Calculated properties

We ran PET-OMat-S (machine-learned potential) on ordered NaGaSe0.5Te1.5 [#5] and found that its formation energy is -0.66 eV/atom.
We ran HSE06 on ordered RhCd0.5Zn1.5 [#65] and found that its formation energy is -0.40 eV/atom.
We ran optPBE-vdW on Cu3V [#225] and found that its formation energy is 0.17 eV/atom.
We ran r²SCAN+SOC on ordered Hf0.75Ti0.25N [#139] (remark: doubtful: it includes the strain energy of another functional's geometry) and found that its formation energy is -1.88 eV/atom.